Simulation summary

At the CCSD(T)//ωB97X-D3(BJ) level, gas-phase SnH3⁺ production via e⁻ + SnH3(CF3) → SnH3⁺ + CF3 + 2e⁻ (remark: not checked against measurements) shows a thermochemical threshold energy at 0 K of 10.50 eV.
According to DFT-PBEsol, the band of the Si-H stretch of SiH bonded to three Si (3 modes per cell) at the reacting site before the step SiHCl3(g) → SiCl3* + H* (at two bonded surface atoms (bare Si and bare Si)) on otherwise hydrogen-terminated Si(110) surface (1.3 nm² supercell) has a harmonic wavenumber (intensity-weighted mean) of 2075 cm-1.